Simulation summary

## hydroxylated ($\bar{1}$11) surface of monoclinic ZrO$_{2}$ with 4.5 bridging OH groups per nm², C atom (in CH3S; bonded to 3 H and S) of reacted MeSH (split into CH3S (on Zr) and H (on O)), adsorption density 0.75 nm⁻²
r²SCAN+rVV10 results
remark: other products may be lower
r(C-H): 1.09 angstrom
r(C-S): 1.82 angstrom
z coordinate relative to the highest non-hydrogen atom of the slab without adsorbate: 2.1 angstrom

## transfer of one fluorine atom from adsorbed Mo(NH)F$_{4}$ to the Mo/N-terminated β-Mo$_{2}$N(001) surface to leave adsorbed Mo(NH)F$_{3}$
harmonic transition-state theory on r²SCAN+rVV10//rev-vdW-DF2 results
remark: the same calculation in rev-vdW-DF2 missed its lab check on barriers
log10 k$_{fwd}$ (s⁻¹) at 200 °C: 6.0
log10 k$_{fwd}$ (s⁻¹) at 300 °C: 7.3
log10 k$_{fwd}$ (s⁻¹) at 400 °C: 8.2
log10 of the reverse rate constant in s⁻¹ at 300 °C, per site at unit coverages: 3.3

## LuSi (Cmcm)
r2SCAN results
remark: not checked against measurements
Lu s contribution to the projected density of states at the Fermi level: 2 %
Lu p-orbital share of the PDOS at E$_{F}$: 2 %
Lu d contribution to the projected density of states at the Fermi level: 75 %
Si s contribution to the projected density of states at the Fermi level: 1 %
Si p-orbital share of the PDOS at E$_{F}$: 18 %
Si d contribution to the projected density of states at the Fermi level: 2 %

## gaseous SbCl3(NH3), name: amminetrichloroantimony
ωB97M-V//ωB97X-D3(BJ) results
remark: not checked against measurements
vertical ionization energy: 9.75 eV
IP_ad: 9.13 eV
AEA to a weakly bound anionic complex of fragments: 1.67 eV
VDE of the anion (dissociated into weakly bound fragments): 3.89 eV